Within DFT-r2SCAN, A15 Cr3Ru (Pm-3n) is found to have a density of states within about 0.4 eV of the Fermi level of 1.232 states/eV per atom.
A neutral Cu vacancy defect in Pt5Cu (#65) (36-atom supercell) was studied in DFT-PBEsol, where its density of states within about 0.4 eV of the Fermi level equals 1.073 states/eV per atom.
Within DFT-r2SCAN, Ir2Ni (Pnma) is found to have a density of states within about 0.4 eV of the Fermi level of 1.284 states/eV per atom.
Ti2Cu3Al3 (#47) was studied in DFT-HSE06, where its density of states within about 0.4 eV of the Fermi level equals 0.537 states/eV per atom.
Within vdW-DF-cx, BAl3N2As2 (#8) is found to have a density of states within about 0.4 eV of the Fermi level of 0.048 states/eV per atom.
A neutral Sb vacancy defect (4-fold site) in Sr2Ir4GeSb3 (#115) (30-atom supercell) was studied in r2SCAN+SOC (remark: doubtful: the average over energy may be far from the value at the Fermi level itself, and can even change the other way), where its density of states within about 0.4 eV of the Fermi level equals 0.487 states/eV per atom.
Nb3Al5 (#123) was studied in DFT-HSE06, where its density of states within about 0.4 eV of the Fermi level equals 0.340 states/eV per atom.
Ag5Al3 (Cm) was studied in DFT-r2SCAN, where its density of states within about 0.4 eV of the Fermi level equals 0.222 states/eV per atom.